{"compound": "Cd₂CaCs₂S₄", "space_group": "C2/m", "system": "+1.2% uniaxial strain along [100]", "method": "DFT-r2SCAN", "a [angstrom]": 16.24, "lattice parameter b [angstrom]": 4.225, "c-axis length [angstrom]": 8.133, "volumetric mass density [g cm⁻³]": 4.123, "⟨d_NN⟩ [angstrom]": 2.789, "minimum first-shell coordination distance d_min of Cd [angstrom]": 2.472}
{"compound": "Pb₆S₂Se₃Te", "space_group": "C2/m", "method": "DFT-PBEsol", "a [angstrom]": 18.79, "lattice parameter b [angstrom]": 4.313, "c-axis length [angstrom]": 8.625, "volumetric mass density [g cm⁻³]": 8.164, "⟨d_NN⟩ [angstrom]": 2.981, "∠(a, c) of the conventional cell [degrees]": 103.3}
{"compound": "ordered YRh₂Al₀.₅Ga₁.₅", "space_group": "Amm2", "method": "DFT-r2SCAN", "a [angstrom]": 5.967, "lattice parameter b [angstrom]": 5.974, "c-axis length [angstrom]": 9.905, "volumetric mass density [g cm⁻³]": 7.764, "⟨d_NN⟩ [angstrom]": 2.575}
{"compound": "In2Ga5Sb7", "space_group": "R3m", "method": "DFT-r2SCAN", "a [angstrom]": 4.424, "c-axis length [angstrom]": 75.96, "volumetric mass density [g cm⁻³]": 5.535, "⟨d_NN⟩ [angstrom]": 2.685}